Simulation summary

Formula & Space group & System & Functional & Remark & Energy of formation [eV] \\
\hline
Ga$_{2}$Al$_{6}$N$_{7}$P & P3m1 & neutral V$_\text{Al}$ (site 5 of 6), 48-atom supercell, elemental reference states & SG4 & doubtful: it includes the strain energy of another functional's geometry & 0.98 \\
NbZn$_{2}$Ga & P4/mmm & neutral Ga$_\text{Nb}$, 32-atom supercell, elemental reference states & HSE06 & doubtful: it includes the strain energy of another functional's geometry & 2.81 \\
Al2PAs & R3m & neutral P-on-As antisite (site 2 of 4), 48-atom cell, from the pure elements & r2SCAN & - & -0.25 \\
GaAl$_{3}$As$_{3}$Sb & Pmm2 & neutral F$_\text{i}$, 32-atom supercell, elemental reference states & HSE06 & doubtful: it includes the strain energy of another functional's geometry & -2.58 \\